First-principles data

Compound; Symmetry; Theory; ΔHf [eV atom⁻¹]; experiment
Rb12U5IBr36; P-1, triclinic; r²SCAN+U; -1.69; -
YHf5Zr10O29Cl; P1; SCAN; -3.57; -
TiPd2; Immm, orthorhombic; DFT-r2SCAN; -0.65; -
NbGe2; Cmcm; DFT-r2SCAN; -0.19; NbGe2 (P6222): formation enthalpy = -20.8 kcal/mol (298 K)
Cu17S8; P2, monoclinic; r²SCAN+rVV10; -0.12; -
CsCo4Ge3; P4/mmm, tetragonal; r²SCAN+rVV10; 0.13; -
Lu17Al15O48; P-1; DFT-r2SCAN; -3.60; -
Sr2Th2GeSe3; I4/mmm, tetragonal; DFT-r2SCAN; -1.75; -
Cu2GaAlTe4; Pmn2_1, orthorhombic; r²SCAN+rVV10; -0.35; -
BaW2O6; C2/m, monoclinic; r²SCAN+U; -2.47; -
CsNa2BO3; Pmmn; DFT-r2SCAN; -2.13; -
SrHg3Ti4O12; Im-3; DFT-r2SCAN; -2.44; -
NaMgWN3; C2/m; DFT-r2SCAN; -0.73; -
YTeF; P-6m2, hexagonal; r²SCAN+rVV10; -2.90; -
LaTh2Sc; P4/mmm, tetragonal; DFT-r2SCAN; 0.09; -
La2AlP3; Pnma, orthorhombic; DFT-r2SCAN; -1.42; -
HfGe2O6; C2/c, monoclinic; DFT-HSE06; -2.33; -
Tl2WO4; P-1, triclinic; r²SCAN+rVV10; -1.76; Tl2WO4 (phase not stated): formation enthalpy = -1159 kJ/mol (298 K)
NaCr2Te4; R-3m, rhombohedral; r²SCAN+rVV10; -0.57; -
La2Ta2C3; C2/m, monoclinic; DFT-r2SCAN; -0.41; -
HfFeCo; Imma, orthorhombic; DFT-r2SCAN; -0.27; -
SrCdFeGaO5; P2_12_12_1, orthorhombic; r²SCAN+U; -2.09; -
Sc2Nb2AlC2Cl; P-6m2, hexagonal; DFT-r2SCAN; -0.98; -
CsOs16Si14Sb2; P4/mmm, tetragonal; DFT-r2SCAN; -0.30; -